DFT results

- a Si dangling bond (backed by three C) near the interface of SiO2 on the polar faces of 4H-SiC (model 3), 0.6 Å into the 4H-SiC from interface 1, the Si face, (0001), of 4H-SiC against SiO2, total charge 0, reaction: Si• + NH3 → Si-NH2 + H: DFT (r2SCAN) (remark: one path at one site in one model; the bonds that change differ from those named; the released atom ends up bonded, not free; not checked against measurements) forward barrier 0.65 eV, reverse barrier 1.68 eV, reaction energy (final less initial state) -1.03 eV